A nearest-neighbor C_O–Sc_Hf pair in monoclinic HfO2 (charge +3, on the O site with 3 Hf at 2.04 to 2.14 Å, atom: O with 1 C at 1.36 Å, 1 Sc at 2.31 Å and 2 Hf at 2.31 to 2.33 Å, 1.4 Å from the defect) was studied in r2SCAN meta-GGA, where its ground-state Bader charge of O equals -1.29 e and its Bader charge difference Δq of O (defective minus pristine crystal) equals 0.00 e.